c-In2O3, Ru substituting for In, charge +1, spin 1, on the In site with 6 O at a mean 2.18 Å, about Ci symmetry, nucleus: In with 6 O at 2.12 to 2.30 Å, 3.34 Å from the atom with the most spin, mean of 2 alike / r2SCAN on HSE06 geometries / ¹¹⁵In nuclear quadrupole coupling constant: 162 MHz / N↑ − N↓ in the atom's Voronoi cell: 0.010 electrons